When GaAlO3 (R-3) is calculated with SevenNet-0+D3(BJ) (machine-learned potential), the energy relative to the R32 order is -5.608 meV/atom.